Computed values

the reaction Mo((CH3)3CN)2(N(CH3)2)2* + O* → Mo((CH3)3CN)2(CH3NCH2)(N(CH3)2)* + OH* on Mo(110) precovered with 4.6 O per nm², 1.75 nm² cell / optB88-vdW//rev-vdW-DF2 (remark: the same calculation in rev-vdW-DF2 missed its lab check on clean surfaces' barriers) / activation energy E_a (reference: reactants adsorbed separately): 1.70 eV
elementary step Ru(CH3)F4* + H* → RuF4* + CH4* on Ru(0001) / RPBE//rev-vdW-DF2 / activation energy E_a (reference: reactants adsorbed separately): 1.29 eV